First-principles data

At the DFT-PBEsol level, Lu2NiAl4Si2 [I4/mmm] shows an energy of formation of -0.60 eV/atom. At the OFR2 level, Sc2SnSb [Cmcm] shows an energy of formation of -0.85 eV/atom. At the DFT-PBEsol level, TiTaNiSi5 [P4/mmm] shows an energy of formation of -0.25 eV/atom. At the PET-OMAD-S (machine-learned potential) level, In5CN4 [I4/m] shows an energy of formation of 0.43 eV/atom. According to MACE-MPA-0 (machine-learned potential), VAu3 [Pm-3m] has an energy of formation of 0.11 eV/atom. At the DFT-PBEsol level, PbSn2ZnTe4 [P4mm] shows an energy of formation of -0.22 eV/atom. According to DFT-PBEsol, Ca2ScBiO6 [Fm-3m] has an energy of formation of -2.32 eV/atom. At the DFT (LDA) level, Mg2Sn2Se3Te [Amm2] (remark: doubtful: it includes the strain energy of another functional's geometry) shows an energy of formation of -0.54 eV/atom. According to PBEsol+SOC, MgSn2As2 [R-3m] (remark: doubtful: it includes the strain energy of another functional's geometry) has an energy of formation of -0.25 eV/atom. According to MACE-MPA-0 (machine-learned potential), AgAlPbO4 [I-4] has an energy of formation of -1.45 eV/atom. At the DFT (LDA) level, Li7Al [P-1] shows an energy of formation of -0.07 eV/atom. According to PET-MAD-S 1.6 (machine-learned potential), YTaGe [I4/mmm] has an energy of formation of -0.68 eV/atom. At the rVV10 level, NbSn2S6 [C2/m] shows an energy of formation of -0.67 eV/atom. At the DFT (LDA) level, HfTaFe4 [P-3m1] (remark: doubtful: it includes the strain energy of another functional's geometry) shows an energy of formation of -0.25 eV/atom. At the DFT (r2SCAN) level, SrTlO6Br [P312] (remark: doubtful: two programs disagree under PBEsol) shows an energy of formation of -0.74 eV/atom. At the DFT (r2SCAN) level, CuMn2Se4 [C2/m] shows an energy of formation of -0.59 eV/atom.